Simulation summary

Formula; Symmetry; System; Theory; Remark; Result
CaMg6Y2; P6/mmm; (11-20) surface plane, film thickness 13.5 Å; GGA-PBEsol; -; density of states N(E) averaged over approximately EF ± 0.2 eV 1.040 states/eV per atom
RaCrS2; P4/nmm; (100) surface plane, film thickness 9.2 Å; optPBE-vdW; -; magnetization M 1.00 μ_B/atom
La3RhAl3Sn2; P31m; In-for-Sn substitution, 1/6 substitution; rev-vdW-DF2; doubtful: it includes the strain energy of another functional's geometry; substitutional energy 0.46 eV
SrAu3; R-3m; (10-10) surface, 12.1 Å film; HISS; -; calculated E_gap 0.00 eV